Calculated properties

3C-CSi, defect pair of C on the Si site and interstitial H, 3C polytype, charge 0, spin 1/2, about C3v symmetry, nucleus: Si with 4 C at 1.87 to 1.95 Å, 3.06 Å from the atom with the most spin, mean of 6 alike | PBEsol on HSE06 geometries | Voronoi spin population of the atom 0.016 electrons